Q: What does SOGGA give for MgTa2Se2S2 (Pnnm)?
A: The incompressibility is 87 GPa.

Task: estimate the optB86b-vdW result for Be12Au (I4/mmm).
Answer: average DOS within approximately ±0.4 eV of the Fermi level 0.234 states/eV per atom

Q: What does DFT-HSE06 give for indium monobismuthide(11-20) surface (P-6m2) (d_slab = 15.4 Å) (remark: doubtful: it includes the strain energy of another functional's geometry)?
A: The surface formation energy is 0.2 J m⁻².

Task: estimate the DFT-HSE06 result for Ca2CdHgGe2 (P-4m2).
Answer: calculated band gap 0.0 eV

Task: estimate the DFT-r2SCAN result for YTaN2O(110) surface (Pmc2_1) (d_slab = 9.0 Å).
Answer: ionization energy 4.6 eV

Q: What does HSE06+D3 give for an ultrathin sheet of Mg2Al2Se3Te2 (P-3m1) (number of layers: 1)?
A: The electron affinity is 2.8 eV.

Task: estimate the SevenNet-l3i5+D3(BJ) (machine-learned potential) result for Bi2Te2S (C2/m).
Answer: shear modulus (VRH average) 17.30 GPa, isotropic Young's modulus in the Voigt–Reuss–Hill (VRH) scheme 44.46 GPa, single-crystal elastic constant C11 67.69 GPa, single-crystal elastic constant C12 25.22 GPa, single-crystal elastic constant C13 25.24 GPa and single-crystal elastic constant C33 37.30 GPa

Task: estimate the DFT-r2SCAN result for Ge substituting for Al in CrFe2AlB4 (Pmmm) (1 in 4).
Answer: energy of substitution 1.8 eV

Q: What does DFT-r2SCAN give for a neutral Fe vacancy in Ba3ScFe2O9 (P-3m1) (30-atom cell)?
A: The mean radial displacement of the defect's first coordination shell (positive outward) is 0.269 Å and the maximum host-atom displacement is 0.295 Å.

Q: What does DFT-PBEsol give for a neutral As-on-P antisite defect (site 1 of 2) in Al3BP2As2 (R3m) (32-atom supercell, referenced to the pure elements)?
A: The defect formation enthalpy ΔH_f is 0.4 eV.

Task: estimate the r2SCAN+SOC result for a neutral Hg-on-Se antisite defect (next to 1 Mg and 3 Zn) in MgHgZnSe3 (P3m1) (24-atom supercell, referenced to the pure elements).
Answer: defect formation enthalpy ΔH_f 3.4 eV

Task: estimate the DFT-r2SCAN result for FeGa5 (I4/mcm).
Answer: average DOS within approximately ±0.4 eV of the Fermi level 0.390 states/eV per atom, spin polarization around the Fermi energy -36.28 % and maximum atom-resolved spin moment 1.795 Bohr magnetons

Task: estimate the LAK result for RhPSe(110) surface (P2_13) (d_slab = 8.2 Å).
Answer: electron affinity 4.5 eV

Q: What does r2SCAN+rVV10 give for PdNiSb(110) surface (F-43m) (d_slab = 4.1 Å)?
A: The work function φ is 4.7 eV.

Task: estimate the r2SCAN+D3(BJ)-ATM result for a neutral Sn vacancy in Pd13Sn2 (P-1) (in the palladium-rich limit, using a cell of 30 atoms) (remark: doubtful: it includes the strain energy of another functional's geometry).
Answer: defect formation enthalpy ΔH_f 1.6 eV

Q: What does DFT-r2SCAN give for Co substituting for Ge (site 1 of 2) in Ge3N4 (P31c) (1 in 12)?
A: The unit cell dimension a is 8.221 Å, the c-axis length is 5.958 Å, the average distance from the impurity site to the 4 nearest atoms is 1.867 Å and the change in average atomic volume is 0.585 %.

Q: What does DFT-PBEsol give for a film, in (11-20) orientation, of CoCuSn4 (~9 Å thick ({110} of the parent cubic lattice), outermost Sn replaced by Ag)?
A: The work function φ is 4.4 eV.

Task: estimate the DFT (LDA) result for a sheet of CrS2 (R3m) (4 layers).
Answer: direction-averaged hole mass m_h (harmonic mean) 1.878 m₀

Task: estimate the WC result for K3F2Br(100) surface (Immm) (d_slab = 8.5 Å).
Answer: electron affinity 0.6 eV

Task: estimate the HSEsol result for the (100) surface of Y2Ge3N4O3 (P-421m) (11.7 Å film) (remark: doubtful: it includes the strain energy of another functional's geometry).
Answer: surface formation energy 1.9 J m⁻²

Task: estimate the DFT-r2SCAN result for a Zn substitutional on Ti in 211 MAX phase Ti2AlC (1 of 16 replaced).
Answer: average DOS within approximately ±0.4 eV of the Fermi level 0.433 states/eV per atom

Task: estimate the optB86b-vdW result for an ultrathin sheet of Bi2PoSe2 (R3m) (number of layers: 1) (remark: doubtful: it includes the strain energy of another functional's geometry).
Answer: ΔH_f -0.2 eV atom⁻¹

Task: estimate the r2SCAN+D3(BJ) result for P substituting for S (site 6 of 6) in HfTiS3Se (Cm) (1 in 18).
Answer: unit cell dimension a 13.22 Å, b-axis length 3.556 Å, c-axis length 12.31 Å, average distance from the impurity site to the 3 nearest atoms 2.457 Å and change in average atomic volume -1.155 %

Q: What does DFT-PBEsol give for Mo3N2(10-11) surface (R-3c) (d_slab = 6.2 Å)?
A: The work function φ is 4.2 eV.

Q: What does Stillinger-Weber (force field) give for Hg3ZnTe4 (I-42m) (remark: without LO-TO splitting)?
A: The highest phonon wavenumber at q = 0 (without LO–TO splitting) is 250 1/cm.

Q: What does DFT (LDA) give for Ti6CrGa5 (Immm) (remark: doubtful: it includes the strain energy of another functional's geometry)?
A: The ΔH_f is -0.4 eV atom⁻¹.

Task: estimate the PBEsol+DMFT result for the (110) surface of TaRhAl2 (P4/mmm) (4.1 Å film).
Answer: maximum dynamically screened moment of a d shell in the paramagnetic state 0.038 Bohr magnetons, maximum short-time (τ = 0) d-shell moment 1.094 Bohr magnetons and QP mass enhancement 1.040

Q: What does DFT-PBEsol give for a neutral Ga-on-Sc antisite in Sc2CoNiGa10 (P4/mmm) (28-atom cell, from the pure elements)?
A: The defect formation enthalpy ΔH_f is 3.1 eV.

Q: What does DFT-HSE06 give for Zn substituting for In (site 1 of 5) in Ba2AgIn7 (C222) (1 in 21)?
A: The energy of substitution is 0.3 eV.

Q: What does DFT-PBEsol give for IrBiO4 (P2_1/c)?
A: The average volume per atom is 12 Å3/atom.

Task: estimate the DFT-r2SCAN result for Mn4Ir2Rh4Pt2Al3Ga (Fmm2) (remark: doubtful: it includes the strain energy of another functional's geometry).
Answer: E_mix (ref. Mn2IrRh2PtAl2 and Mn2IrRh2PtGa2, both P-4m2) -0.609 meV per atom

Task: estimate the PBEsol+DMFT result for Ru3Pt (P6_3/mmc).
Answer: maximum dynamically screened moment of a d shell in the paramagnetic state 0.146 Bohr magnetons and maximum short-time (τ = 0) d-shell moment 1.590 Bohr magnetons